Simulation summary

Crystal & Symmetry & Case & Method & Remark & Result \\
\hline
TiS & P63/mmc & Se substituting for S, 6.25% Se & r2SCAN+SOC & - & D(E) averaged from about 0.4 eV below to about 0.4 eV above E_F 0.616 states/eV per atom \\
orthorhombic YRuSi & Pnma & (010)-oriented surface, 8.6 Å film & r2SCAN & - & work function 3.67 eV \\
CaLaPt4In2 & P-6m2 & (11-20) surface, 9.2 Å film & r2SCAN & - & work function 3.67 eV \\
monoclinic Na2CrF4 & P21/c & O-for-F substitution (3-fold site), 1 in 16 & PBEsol+DMFT & - & largest long-lived d-shell local moment in the paramagnetic state 3.923 μB; maximum equal-time d-shell moment 3.959 μB \\
tetragonal Mg3Sc4Rh & P4/mmm & neutral Sc-site vacancy (13-fold site), 32-atom cell & optB86b-vdW & doubtful: a missing or small moment may come from starting with too little spin, or none & net magnetic moment of the simulation cell (spin only) 0.008 μB; largest atomic spin magnetic moment 0.008 μB \\
L12 VCo3 & - & Au-for-vanadium substitution, 1 in 8 & r2SCAN+SOC & - & substitution energy 3.16 eV \\
monoclinic Ca2IrNiO6 & C2/m & Pd-for-Ir substitution, 1 in 4 & r2SCAN & - & net magnetic moment of the simulation cell (spin only) 15 μB; largest atomic spin magnetic moment 1.663 μB \\
monoclinic ordered TaW1.5Mo0.5N3 & Cm & neutral W on the Ta site (site 2 of 2), 36-atom cell & MS0 & - & D(E) averaged from about 0.4 eV below to about 0.4 eV above E_F 0.458 states/eV per atom \\